First-principles data

Task: estimate the ωB97M(2)//PBE0-D3(BJ) result for the gas-phase reaction InH2Et → InH2 + Et (remark: not checked against measurements).
Answer: bond strength as the dissociation enthalpy at T = 298 K 251.4 kJ mol⁻¹

Q: What does ωB97M(2)//PBE0-D3(BJ) give for the gas-phase reaction Ag(C5Me5) → Ag + C5Me5 (remark: not checked against measurements)?
A: The bond strength as the dissociation enthalpy at T = 298 K is 117.7 kJ mol⁻¹.

Task: estimate the PBE0-D3(BJ) result for the gas-phase reaction SiMe2(NH2)2 → SiMe2(NH2) + NH2 (remark: not checked against measurements).
Answer: bond strength as the dissociation enthalpy at T = 298 K 438.2 kJ mol⁻¹ and ΔrS(298 K, 1 bar) 167 J/(mol K)

Q: What does PBE0-D3(BJ) give for the gas-phase reaction MnCp(CO)2(PEt3) → MnCp(CO)2 + PEt3 (remark: this method missed its lab check; a ground state's spin is unsure)?
A: The bond strength as the dissociation enthalpy at T = 298 K is 203.9 kJ mol⁻¹ and the ΔrS(298 K, 1 bar) is 230 J/(mol K).

Task: estimate the r²SCAN-D4//PBE0-D3(BJ) result for the gas-phase reaction AlCl2(NiPr2) → AlCl2 + NiPr2 (remark: not checked against measurements).
Answer: bond strength as the dissociation enthalpy at T = 298 K 350.5 kJ mol⁻¹

Q: What does r²SCAN-D4//PBE0-D3(BJ) give for the gas-phase reaction Zn(hfac)2 → Zn(hfac) + hfac (hfac: hexafluoroacetylacetonato) (remark: not checked against measurements)?
A: The bond strength as the dissociation enthalpy at T = 298 K is 429.7 kJ mol⁻¹.

Q: What does r²SCAN-D4//PBE0-D3(BJ) give for the gas-phase reaction Sc(triaz)3 → Sc(triaz)2 + triaz (triaz: 1,3-diisopropyltriazenido) (remark: not checked against measurements; the functionals disagree widely)?
A: The bond strength as the dissociation enthalpy at T = 298 K is 409.8 kJ mol⁻¹.

Task: estimate the PBE0-D3(BJ) result for the gas-phase reaction Co(CO)2(NO)(SMe2) → Co(CO)(NO)(SMe2) + CO (remark: this method missed its lab check; the functionals disagree widely).
Answer: bond strength as the dissociation enthalpy at T = 298 K 133.3 kJ mol⁻¹ and ΔrS(298 K, 1 bar) 158 J/(mol K)